Calculated properties

| formula | space group | functional | computed minimum direct energy gap [eV] | density [g/cm^3] | energy above the convex hull of competing phases [meV atom⁻¹] |
|---|---|---|---|---|---|
| CdAs2O6 | P-31m | HSE06 | 4.76 | 5.97 | -59 |